{"formula": "In-Ga-Zn oxide (amorphous, 10:1:1 metal atomic ratio)", "case": "O atom (bonded to 4 In; 3.82 Å from the defect) at an O vacancy (charge 0; the missing O was bonded to 4 In; nearest metals In at 1.8 Å, In at 2.0 Å, In at 2.4 Å, In at 2.7 Å and In at 3.9 Å)", "xc": "r²SCAN", "remark": "not checked against measurements; a learned potential made the glass; with the core hole its sign may differ", "initial-state contribution to the O 1s binding energy shift from the average over O atoms in the defect-free film [eV]": 0.13, "initial-state contribution to the O 1s binding energy shift, referenced to the same atom with no defect present [eV]": -0.21}